VNbO4 (Cmmm), +3% biaxial strain in the (010) plane, other dimensions held
functional: PET-OMat-S (machine-learned potential)
strain energy per atom: 33.72 meV atom⁻¹
mean in-plane normal stress in the tension-positive convention: 14.37 GPa

MgPdF4 (Cmmm, #65), +2% biaxial strain in the (010) plane, other dimensions held
functional: PET-MAD-S 1.6 (machine-learned potential)
strain energy per atom: 7.237 meV atom⁻¹
mean in-plane normal stress in the tension-positive convention: 4.426 GPa

NbVO5 (Cm, #8), +1.6% biaxial strain in the (001) plane
functional: PET-OMat-S (machine-learned potential)
strain energy per atom: 6.725 meV atom⁻¹
mean in-plane normal stress in the tension-positive convention: 4.833 GPa

WO3 (Pm-3m, #221), +2% biaxial strain in the (110) plane
functional: revTPSS
strain energy per atom: 14.38 meV atom⁻¹
mean in-plane normal stress in the tension-positive convention: 8.272 GPa

NbW3S2Se6 (Cm, #8), -0.8% biaxial strain in the (001) plane
functional: GFN1-xTB (tight binding)
strain energy per atom: 0.945 meV atom⁻¹
mean in-plane normal stress in the tension-positive convention: -1.122 GPa

SnSi2Ge3 (I-4m2, #119), +1.5% biaxial strain in the (001) plane
functional: GFN1-xTB (tight binding)
strain energy per atom: 3.274 meV atom⁻¹
mean in-plane normal stress in the tension-positive convention: 1.398 GPa

Ru11Rh (Amm2), +2.4% biaxial strain in the (010) plane, other dimensions held
functional: GFN1-xTB (tight binding)
strain energy per atom: 24.25 meV atom⁻¹
mean in-plane normal stress in the tension-positive convention: 10.49 GPa

Na4B2O5 (C2/c), +1% biaxial strain in the (100) plane
functional: PET-MAD-S 1.6 (machine-learned potential)
strain energy per atom: 0.621 meV atom⁻¹
mean in-plane normal stress in the tension-positive convention: 0.864 GPa

anatase TiO2 (I4_1/amd, #141), +2.4% biaxial strain in the (001) plane
functional: GFN1-xTB (tight binding)
strain energy per atom: 7.501 meV atom⁻¹
mean in-plane normal stress in the tension-positive convention: 4.844 GPa

Hg2Cd2SeSTe2 (Pmm2), +1% biaxial strain in the (001) plane, other dimensions held
functional: LDA
strain energy per atom: 1.821 meV atom⁻¹
mean in-plane normal stress in the tension-positive convention: 1.081 GPa

AlSb (F-43m), +0.8% uniaxial strain along [110]
functional: PBE+D3(BJ)
strain energy per atom: 0.439 meV atom⁻¹
axial stress under uniaxial loading (tensile positive): 0.613 GPa

infinite-layer CaCuO2, -3% biaxial strain in the (100) plane
functional: PET-MAD-S 1.6 (machine-learned potential)
strain energy per atom: 17.09 meV atom⁻¹
mean in-plane normal stress in the tension-positive convention: -8.487 GPa